{"formula": "m-zirconium dioxide", "case": "(Al_{Zr}–Si_{Zr}) defect complex, charge -1, C1 symmetry, local vibrational mode: the highest of 3", "xc": "r²SCAN", "fraction of the mode's kinetic energy localized on the defect's Si atom": 0.35, "mode kinetic energy fraction on O at 1.65 Å from the defect's Si": 0.29, "KE(O)/KE(mode) for O at 1.66 Å from defect Si (higher ratio of 2 such atoms)": 0.25, "KE(O)/KE(mode) for O at 1.66 Å from defect Si (lower ratio of 2 such atoms)": 0.02}
{"formula": "4H-silicon carbide", "case": "(N_{C}–O_{C}) defect complex, 4H polytype, charge -1, C1 symmetry, local vibrational mode: the 2nd highest of 2, in a phonon gap", "xc": "r²SCAN", "mode KE fraction on one Si (1.66 Å from defect O)": 0.14, "fraction of the mode's kinetic energy localized on the defect's O atom": 0.13, "kinetic energy fraction of the mode localized on a C atom near the defect": 0.12, "mode KE fraction on one Si (1.65 Å from defect O)": 0.11, "mode KE fraction on one Si (1.79 Å from defect N)": 0.04, "fraction of the mode's kinetic energy localized on the defect's N atom": 0.04}
{"formula": "zinc blende aluminum arsenide", "sg": "F-43m", "case": "(C_{As}–V_{As}) defect complex, charge +2, Cs symmetry, local vibrational mode: the 3rd highest of 8, mainly a stretch of Al-C", "xc": "r²SCAN", "remark": "the structure may be metastable in r2SCAN", "fraction of the mode's kinetic energy localized on the defect's C atom": 0.81, "mode kinetic energy fraction on Al at 2.04 Å from the defect's C": 0.12, "mode kinetic energy fraction on Al at 1.95 Å from the defect's C": 0.03, "KE(Al)/KE(mode) for Al at 2.03 Å from defect C (higher ratio of 2 such atoms)": 0.02, "KE(Al)/KE(mode) for Al at 2.03 Å from defect C (lower ratio of 2 such atoms)": 0.02, "tilt of the defect C atom's oscillation direction away from ⟨111⟩ [deg]": 6}
{"formula": "zinc-blende SiGe", "sg": "F-43m", "case": "B on Ge's site next to a vacancy of Si, an ordered alloy, charge -1, C3v symmetry, local vibrational mode: the 3rd highest of 3, 2-fold degenerate, in a phonon gap", "xc": "r²SCAN", "remark": "the ground state's spin is unsure; another spin is lower in r2SCAN", "largest single-atom fractional contribution to the mode kinetic energy among the 3 Si neighbors 2.03 Å away from the B of the defect": 0.16, "fraction of the mode's kinetic energy on a Si atom 2.03 Å from the defect's B atom (2nd largest fraction among 3 such atoms)": 0.16, "squared amplitude of the normalised mass-weighted eigenvector on a Si atom 2.03 Å from the defect B, 3rd largest of 3 such values": 0.16, "fraction of the mode's kinetic energy localized on the defect's B atom": 0.11, "modal KE fraction (nearby Ge, maximum of 6 values)": 0.04, "squared amplitude of the normalised mass-weighted eigenvector on a nearby Ge atom (2nd largest value among 6 such atoms)": 0.04}
{"formula": "alpha-aluminum oxide", "sg": "R-3c", "case": "(N_{O}–V_{O}) defect complex, charge 0, C1 symmetry, local vibrational mode: the only one", "xc": "r²SCAN", "fraction of the mode's kinetic energy localized on the defect's N atom": 0.73, "mode kinetic energy fraction on Al at 1.83 Å from the defect's N": 0.07, "mode kinetic energy fraction on Al at 1.87 Å from the defect's N": 0.02, "angle between the c axis and the displacement of the defect N atom [deg]": 47}
{"formula": "c-boron nitride", "case": "(V_{B}–H_{i}) defect complex, charge -1, C1 but nearly C3v symmetry, local vibrational mode: the highest of 2, mainly a stretch of N-H", "xc": "r²SCAN", "fraction of the mode's kinetic energy localized on the defect's H atom": 0.93, "mode kinetic energy fraction on N at 1.04 Å from the defect's H": 0.06, "tilt of the defect H atom's oscillation direction away from ⟨111⟩ [deg]": 1}
{"formula": "2H-aluminum nitride", "case": "(B_{Al}–Sc_{Al}) defect complex, charge +1, Cs symmetry, local vibrational mode: the 2nd highest of 2", "xc": "r²SCAN", "fraction of the mode's kinetic energy localized on the defect's B atom": 0.58, "KE(N)/KE(mode) for N at 1.53 Å from defect B (higher ratio of 2 such atoms)": 0.12, "KE(N)/KE(mode) for N at 1.53 Å from defect B (lower ratio of 2 such atoms)": 0.11, "mode kinetic energy fraction on N at 1.48 Å from the defect's B": 0.03, "angle between the c axis and the displacement of the defect B atom [deg]": 90}
{"formula": "ZB indium phosphide", "case": "(Mg_{In}–P_{In}) defect complex, charge -1, C1 symmetry, local vibrational mode: the 13th highest of 14 found about its light atoms, in a phonon gap", "xc": "r²SCAN", "remark": "further local modes may be missing", "normalised kinetic energy distribution (KED) weight of the In atom contributing less to the mode out of 2 nearby": 0.02, "tilt of the defect Mg atom's oscillation direction away from ⟨100⟩ [deg]": 22}
{"formula": "hexagonal La2O3", "sg": "P-3m1", "case": "Al on La's site next to a vacancy of O, charge +1, at a 6-fold site of O, C1 but nearly Cs symmetry, local vibrational mode: the 4th highest of 4, mainly a stretch of O-Al", "xc": "r²SCAN", "fraction of the mode's kinetic energy localized on the defect's Al atom": 0.29, "mode kinetic energy fraction on O at 1.81 Å from the defect's Al": 0.18, "fractional contribution to the mode's kinetic energy from the largest contributor of 3 oxygen atoms 1.80 Å from the defect's aluminum": 0.15, "fraction of the mode's kinetic energy on an O atom 1.80 Å from the defect's Al (2nd largest fraction among 3 such atoms)": 0.12, "proportion of the vibrational mode's kinetic energy carried by an O neighbour 1.80 Å away from the Al of the defect (3rd greatest share of 3 such neighbours)": 0.09, "angle between the c axis and the displacement of the defect Al atom [deg]": 7}
{"formula": "2H-tungsten diselenide", "sg": "P6_3/mmc", "case": "(P_{Se}–Re_{W}) defect complex, 2H polytype, at the measured lattice, charge 0, Cs symmetry, local vibrational mode: the highest of 3", "xc": "r²SCAN", "fraction of the mode's kinetic energy localized on the defect's P atom": 0.88, "squared amplitude of the normalised mass-weighted eigenvector on a W atom 2.43 Å from the defect P, larger of 2 such values": 0.04, "fraction of the mode's kinetic energy on a W atom 2.43 Å from the defect's P atom (smaller fraction of 2 such atoms)": 0.04, "mode KE fraction on one Re (2.42 Å from defect P)": 0.02, "angle between the c axis and the displacement of the defect P atom [deg]": 5}
{"formula": "cubic gallium phosphide", "case": "P_{Ga} defect, charge 0, C3v symmetry, local vibrational mode: the 2nd highest of 3, mostly of atoms other than the defect's P, 2-fold degenerate, in a phonon gap", "xc": "r²SCAN", "highest proportion of the mode's vibrational kinetic energy localised on any one of the 3 P neighbours 2.23 Å from the P of the defect": 0.19, "fraction of the mode's kinetic energy on one P atom 2.23 Å from the defect P (2nd largest among 3 such atoms)": 0.16, "3rd largest fractional contribution to the kinetic energy of the mode among the 3 phosphorus atoms 2.23 Å from the defect's phosphorus atom": 0.16, "fraction of the mode's kinetic energy localized on the defect's P atom": 0.04}
{"formula": "silicon-I", "case": "(S_{Si}–F_{i}) defect complex, charge 0, C1 but nearly Cs symmetry, local vibrational mode: the only one, mainly a stretch of Si-F", "xc": "r²SCAN", "fraction of the mode's kinetic energy localized on the defect's F atom": 0.64, "mode KE fraction on one Si (1.62 Å from defect F)": 0.36, "tilt of the defect F atom's oscillation direction away from ⟨111⟩ [deg]": 8}
{"formula": "rock salt magnesium oxide", "case": "(B_{Mg}–V_{Mg}) defect complex, charge -1, Cs symmetry, local vibrational mode: the highest of 4", "xc": "r²SCAN", "fraction of the mode's kinetic energy localized on the defect's B atom": 0.76, "KE(O)/KE(mode) for O at 1.39 Å from defect B (higher ratio of 2 such atoms)": 0.11, "KE(O)/KE(mode) for O at 1.39 Å from defect B (lower ratio of 2 such atoms)": 0.11, "tilt of the defect B atom's oscillation direction away from ⟨110⟩ [deg]": 0}
{"formula": "α-quartz GeO2", "sg": "P3121", "case": "Si on Ge's site next to Si on Ge's site, charge 0, C1 symmetry, local vibrational mode: the 6th highest of 16", "xc": "r²SCAN", "remark": "may lie within the host's longitudinal optical band", "fractional contribution to the mode's kinetic energy from the largest contributor of 4 oxygen atoms 1.63 Å from the defect's silicon": 0.20, "fraction of the mode's kinetic energy on an O atom 1.63 Å from the defect's Si (2nd largest fraction among 4 such atoms)": 0.18, "mode kinetic energy fraction on O at 1.62 Å from the defect's Si": 0.14, "modal KE fraction on the other defect Si": 0.14, "proportion of the vibrational mode's kinetic energy carried by an O neighbour 1.63 Å away from the Si of the defect (3rd greatest share of 4 such neighbours)": 0.06, "mode kinetic energy fraction on one of the two defect Si atoms": 0.06}
{"formula": "wurtzite gallium nitride", "case": "(Li_{Ga}–Sn_{Ga}) defect complex, charge -1, Cs symmetry, local vibrational mode: the 3rd highest of 9, mostly of atoms other than the defect's Li", "xc": "r²SCAN", "remark": "may lie within the host's longitudinal optical band", "KE(N)/KE(mode) for N at 2.00 Å from defect Li (higher ratio of 2 such atoms)": 0.26, "KE(N)/KE(mode) for N at 2.00 Å from defect Li (lower ratio of 2 such atoms)": 0.25, "mode kinetic energy fraction on N at 2.03 Å from the defect's Li": 0.20}
{"formula": "ordered Hf0.5Zr0.5O2", "sg": "Pc", "case": "(Si_{Hf}–O_{i}) defect complex, polar orthorhombic phase, Hf and Zr in alternate (001) planes, charge -2, at a 3-fold site of O, C1 symmetry, local vibrational mode: the highest of 3 found about its light atoms, mainly a stretch of Si-O", "xc": "r²SCAN", "fraction of the mode's kinetic energy localized on the defect's O atom": 0.56, "fraction of the mode's kinetic energy localized on the defect's Si atom": 0.24, "fractional contribution to the kinetic energy of the mode from one oxygen atom located 2.46 Å from the defect oxygen": 0.04, "fractional contribution to the kinetic energy of the mode from one oxygen atom located 2.44 Å from the defect oxygen": 0.04, "mode kinetic energy fraction on O at 1.67 Å from the defect's Si": 0.03}
{"formula": "zinc-blende GaAs", "sg": "F-43m", "case": "Be on Ga's site next to Te on As's site, charge 0, C3v symmetry, local vibrational mode: the 2nd highest of 2", "xc": "r²SCAN", "fraction of the mode's kinetic energy localized on the defect's Be atom": 0.94, "tilt of the defect Be atom's oscillation direction away from ⟨111⟩ [deg]": 0}
{"formula": "2H-molybdenum disulphide", "sg": "P6_3/mmc", "case": "(O_{S}–Ti_{Mo}) defect complex, 2H polytype, at the measured lattice, charge -2, Cs symmetry, local vibrational mode: the 3rd highest of 3, mostly of atoms other than the defect's O, in a phonon gap", "xc": "r²SCAN", "mode KE fraction on one Mo (2.06 Å from defect O)": 0.17, "mode KE fraction on one Mo (2.05 Å from defect O)": 0.17, "mode KE fraction on one Ti (2.02 Å from defect O)": 0.17, "kinetic energy fraction of the mode localized on a S atom near the defect": 0.12}
{"formula": "wurtzite ZnO", "sg": "P63mc", "case": "Si on Zn's site next to a vacancy of Zn, charge 0, C1 symmetry, local vibrational mode: the 4th highest of 5 found about its light atoms, mostly of atoms other than the defect's Si", "xc": "r²SCAN", "remark": "further local modes may be missing", "fractional contribution to the mode's kinetic energy from the largest contributor of 3 oxygen atoms 1.67 Å from the defect's silicon": 0.34, "fraction of the mode's kinetic energy on an O atom 1.67 Å from the defect's Si (2nd largest fraction among 3 such atoms)": 0.28, "proportion of the vibrational mode's kinetic energy carried by an O neighbour 1.67 Å away from the Si of the defect (3rd greatest share of 3 such neighbours)": 0.23, "mode kinetic energy fraction on O at 1.62 Å from the defect's Si": 0.10, "fraction of the mode's kinetic energy localized on the defect's Si atom": 0.05}
{"formula": "germanium-I", "case": "(Bi_{Ge}–F_{i}) defect complex, at the measured lattice, charge 0, C3v symmetry, local vibrational mode: the only one, mainly a stretch of Ge-F", "xc": "r²SCAN", "remark": "the cell may be too small; may depend on the cell's size and k-points", "fraction of the mode's kinetic energy localized on the defect's F atom": 0.85, "mode KE fraction on one Ge (1.95 Å from defect F)": 0.09, "tilt of the defect F atom's oscillation direction away from ⟨111⟩ [deg]": 0}
{"formula": "HfO2 (hafnia)", "sg": "Pca2_1", "case": "(N_{O}–Si_{Hf}) defect complex, charge +3, at a 3-fold site of O, C1 symmetry, local vibrational mode: the 2nd highest of 2", "xc": "r²SCAN", "mode kinetic energy fraction on O at 1.69 Å from the defect's Si": 0.40, "fraction of the mode's kinetic energy localized on the defect's Si atom": 0.32, "mode kinetic energy fraction on O at 1.72 Å from the defect's Si": 0.08}
{"formula": "CaF2", "sg": "Fm-3m", "case": "Na on Ca's site next to O on F's site, charge +2, Cs symmetry, local vibrational mode: the 2nd highest of 2", "xc": "r²SCAN", "remark": "the structure may be metastable in r2SCAN; the structure changed as it relaxed", "fraction of the mode's kinetic energy localized on the defect's O atom": 0.56, "KE(F)/KE(mode) for F at 1.76 Å from defect O (higher ratio of 2 such atoms)": 0.08, "KE(F)/KE(mode) for F at 1.76 Å from defect O (lower ratio of 2 such atoms)": 0.08, "mode kinetic energy fraction on F at 1.41 Å from the defect's O": 0.04, "tilt of the defect O atom's oscillation direction away from ⟨110⟩ [deg]": 0}
{"formula": "ZrSiO4", "sg": "I41/amd", "case": "P on Si's site next to a vacancy of Zr, charge -1, C1 symmetry, local vibrational mode: the 2nd highest of 3 found about its light atoms, mainly a stretch of Si-O, in a phonon gap", "xc": "r²SCAN", "fraction of the mode's kinetic energy localized on the defect's O atom": 0.57, "mode KE fraction on one Si (1.71 Å from defect O)": 0.26, "fractional contribution to the kinetic energy of the mode from one oxygen atom located 1.48 Å from the defect oxygen": 0.08, "kinetic energy fraction of the mode localized on a Si atom near the defect": 0.02, "angle between the c axis and the displacement of the defect O atom [deg]": 55}
{"formula": "wurtzite BeO", "sg": "P63mc", "case": "B on Be's site next to interstitial H, charge 0, Cs symmetry, local vibrational mode: the highest of 3, mainly a stretch of B-H", "xc": "r²SCAN", "fraction of the mode's kinetic energy localized on the defect's H atom": 0.94, "fraction of the mode's kinetic energy localized on the defect's B atom": 0.06, "angle between the c axis and the displacement of the defect H atom [deg]": 70}
{"formula": "cubic yttria", "sg": "Ia-3", "case": "(Zr_{Y}–O_{i}) defect complex, charge -1, C1 symmetry, local vibrational mode: the 3rd highest of 3, mostly of atoms other than the defect's O", "xc": "r²SCAN", "remark": "may lie within the host's longitudinal optical band", "fractional contribution to the kinetic energy of the mode from one oxygen atom located 2.64 Å from the defect oxygen": 0.14, "fractional contribution to the kinetic energy of the mode from one oxygen atom located 2.50 Å from the defect oxygen": 0.10, "kinetic energy fraction of the mode localized on an O atom near the defect": 0.07, "fractional contribution to the kinetic energy of the mode from one oxygen atom located 2.53 Å from the defect oxygen": 0.04, "fractional contribution to the kinetic energy of the mode from one oxygen atom located 2.58 Å from the defect oxygen": 0.04, "fractional contribution to the kinetic energy of the mode from one oxygen atom located 2.71 Å from the defect oxygen": 0.04}
{"formula": "cubic zinc telluride", "case": "(Al_{Zn}–H_{i}) defect complex, charge 0, C3v symmetry, local vibrational mode: the 3rd highest of 3, 2-fold degenerate", "xc": "r²SCAN", "fraction of the mode's kinetic energy localized on the defect's Al atom": 0.88, "largest single-atom fractional contribution to the mode kinetic energy among the 3 Te neighbors 2.65 Å away from the Al of the defect": 0.04, "fraction of the mode's kinetic energy on a Te atom 2.65 Å from the defect's Al atom (2nd largest fraction among 3 such atoms)": 0.04, "squared amplitude of the normalised mass-weighted eigenvector on a Te atom 2.65 Å from the defect Al, 3rd largest of 3 such values": 0.04}
{"formula": "zinc-blende ZnSe", "sg": "F-43m", "case": "Al on Zn's site next to a vacancy of Zn, charge -1, Cs symmetry, local vibrational mode: the 3rd highest of 3", "xc": "r²SCAN", "fraction of the mode's kinetic energy localized on the defect's Al atom": 0.81, "squared amplitude of the normalised mass-weighted eigenvector on a Se atom 2.43 Å from the defect Al, larger of 2 such values": 0.09, "fraction of the mode's kinetic energy on a Se atom 2.43 Å from the defect's Al atom (smaller fraction of 2 such atoms)": 0.06, "tilt of the defect Al atom's oscillation direction away from ⟨110⟩ [deg]": 8}
{"formula": "monoclinic gallium(III) oxide", "case": "(Si_{Ga}–Ti_{Ga}) defect complex, charge +1, at a 4-fold site of Ga and a 6-fold site of Ga, Cs symmetry, local vibrational mode: the 2nd highest of 4, mainly a stretch of O-Si", "xc": "r²SCAN", "mode kinetic energy fraction on O at 1.65 Å from the defect's Si": 0.42, "fraction of the mode's kinetic energy localized on the defect's Si atom": 0.37, "mode kinetic energy fraction on O at 1.66 Å from the defect's Si": 0.08}
{"formula": "c-indium(III) oxide", "case": "(Mo_{In}–Si_{In}) defect complex, charge +2, C1 symmetry, local vibrational mode: the 3rd highest of 4 found about its light atoms", "xc": "r²SCAN", "KE(O)/KE(mode) for O at 1.70 Å from defect Si (higher ratio of 2 such atoms)": 0.39, "fraction of the mode's kinetic energy localized on the defect's Si atom": 0.32, "KE(O)/KE(mode) for O at 1.70 Å from defect Si (lower ratio of 2 such atoms)": 0.20, "tilt of the defect Si atom's oscillation direction away from ⟨100⟩ [deg]": 9}
{"formula": "rhombohedral perovskite LAO", "case": "(F_{O}–H_{i}) defect complex, charge 0, C1 symmetry, local vibrational mode: the 2nd highest of 3", "xc": "r²SCAN", "fraction of the mode's kinetic energy localized on the defect's H atom": 0.97, "angle between the c axis and the displacement of the defect H atom [deg]": 72}
{"formula": "Si2N2O (disilicon dinitride oxide)", "sg": "Cmc2_1", "case": "(B_{Si}–P_{Si}) defect complex, charge 0, C1 symmetry, local vibrational mode: the 2nd highest of 2, mostly of atoms other than the defect's P and B, in a phonon gap", "xc": "r²SCAN", "KE(N)/KE(mode) for N at 1.68 Å from defect P (higher ratio of 2 such atoms)": 0.30, "KE(N)/KE(mode) for N at 1.68 Å from defect P (lower ratio of 2 such atoms)": 0.26, "fraction of the mode's kinetic energy localized on the defect's P atom": 0.08}
{"formula": "CuAu-type In0.5Ga0.5As", "case": "(Si_{Ga}–V_{As}) defect complex, In and Ga in alternate (001) planes (the real alloy is mostly random), charge 0, Cs symmetry, local vibrational mode: the 2nd highest of 3", "xc": "r²SCAN", "fraction of the mode's kinetic energy localized on the defect's Si atom": 0.70, "KE(As)/KE(mode) for As at 2.48 Å from defect Si (higher ratio of 2 such atoms)": 0.13, "KE(As)/KE(mode) for As at 2.48 Å from defect Si (lower ratio of 2 such atoms)": 0.13, "angle between the c axis and the displacement of the defect Si atom [deg]": 89}